Simulation summary

- RuDyAsO (P4/nmm): SOGGA total magnetic moment per atom 1.2 Bohr magnetons per atom
- Y3Fe4Ga4 (I-43m), (001) surface, 10.9 Å film: LDA total magnetic moment per atom 0.1 Bohr magnetons per atom
- MnMg₁₃ (110) surface (C2/m), 14.2 Å film: LDA (remark: not the ground state) total magnetic moment per atom 0.2 Bohr magnetons per atom
- Al₃ZnCo₂ (101) surface (P4/mmm), 10.9 Å film: r²SCAN+rVV10 total magnetic moment per atom 0.2 Bohr magnetons per atom
- V₃Se₄ (0001) surface (P6₃/m), 8.3 Å film: r²SCAN total magnetic moment per atom 1.0 Bohr magnetons per atom
- Ga₂Zr₂Ti (P4/mbm): BLYP total magnetic moment per atom 0.3 Bohr magnetons per atom
- AmOCl (100) surface (P4/nmm), 5.9 Å film: HSEsol total magnetic moment per atom 2.0 Bohr magnetons per atom
- BiPdGd, (110) thin film, about 12 Å thick: PBEsol total magnetic moment per atom 2.3 Bohr magnetons per atom
- BiMnS₂ (C2/m): PBEsol total magnetic moment per atom 0.5 Bohr magnetons per atom
- Ni₂Co₂Ru₃ (010) surface (Cm), 5.1 Å film: BEEF-vdW total magnetic moment per atom 0.6 Bohr magnetons per atom
- Ni₃CoFe₂ (010) surface (Cmmm), 5.2 Å film: r²SCAN+rVV10 total magnetic moment per atom 1.7 Bohr magnetons per atom
- VZrHfS₆ (R3): PBEsol total magnetic moment per atom 0.1 Bohr magnetons per atom
- V₂Co₂O₇ (010) surface (C2/m), 4.2 Å film: r²SCAN total magnetic moment per atom 0.5 Bohr magnetons per atom
- Ni₃Co (Imm2): HSE06 (remark: doubtful: the run may have ended in a false, metastable or unconverged electronic or spin state) total magnetic moment per atom 1.1 Bohr magnetons per atom [observed: Ni3Co (Fm-3m): saturation moment per atom = 0.9 μB (extrapolated to 0 K and infinite field, magnetic induction)]
- Cs2IrCl4Br2 (I4/mmm), (100) surface, 14.8 Å film: HSE06 total magnetic moment per atom 0.1 Bohr magnetons per atom
- BiIrSrBaO₆ (P1): LDA total magnetic moment per atom 0.1 Bohr magnetons per atom
- Cu₂Ni₃Co (110) surface (P4mm), 3.5 Å film: r²SCAN+rVV10 total magnetic moment per atom 0.7 Bohr magnetons per atom
- Fe (101̄0) surface (P6/mmm), 4.5 Å film: LDA total magnetic moment per atom 2.4 Bohr magnetons per atom
- AgCo₂Ir (112̄0) surface (R3̄m), 4.0 Å film: PBEsol total magnetic moment per atom 0.9 Bohr magnetons per atom
- Al₄FeSc₂Ge₂ (100) surface (I4/mmm), 8.0 Å film: EV93 (remark: doubtful) total magnetic moment per atom 0.1 Bohr magnetons per atom
- ScVSb, (001) film, about 13 Å thick (on the ordered crystal's own axes), with Y for the outermost Sc: AM05 total magnetic moment per atom 0.0 Bohr magnetons per atom
- PaCl₄, (001) thin film, about 8 Å thick: PBEsol total magnetic moment per atom 0.2 Bohr magnetons per atom
- FeCo3Ga2 (P4/mmm): vdW-DF-cx total magnetic moment per atom 0.9 Bohr magnetons per atom
- B1 NpTe (110) surface, 10.8 Å film: PBEsol total magnetic moment per atom 2.3 Bohr magnetons per atom
- MnCaF₆ (100) surface (C2/m), 3.9 Å film: HSE06 total magnetic moment per atom 0.4 Bohr magnetons per atom
- Co₉Y₂Lu (R3̄m): N12 total magnetic moment per atom 0.8 Bohr magnetons per atom
- Cu₂MnMgS₄ (100) surface (I4̄2m), 5.3 Å film: HSE06 total magnetic moment per atom 0.4 Bohr magnetons per atom
- Sn₂Co₂Ca (100) surface (I4/mmm), 4.2 Å film: vdW-DF-cx+SOC total magnetic moment per atom 0.4 Bohr magnetons per atom
- CoGe (100) surface (Pnma), 5.4 Å film: PBEsol total magnetic moment per atom 0.5 Bohr magnetons per atom
- Ga₃Co₂Mn (110) surface (P4/mmm), 3.9 Å film: PBEsol total magnetic moment per atom 0.9 Bohr magnetons per atom
- Pt₃Ru, (110) thin film, about 10 Å thick ({100} on the underlying cubic axes), with Ni for the outermost Pt: r²SCAN (remark: doubtful) total magnetic moment per atom 0.6 Bohr magnetons per atom
- GaMn₃ (101̄0) surface (P6₃/mmc), 13.2 Å film: HSE12s (remark: not the ground state; doubtful: the cells may be in different spin or electronic states, so their differences needn't come from the stated change) total magnetic moment per atom 2.8 Bohr magnetons per atom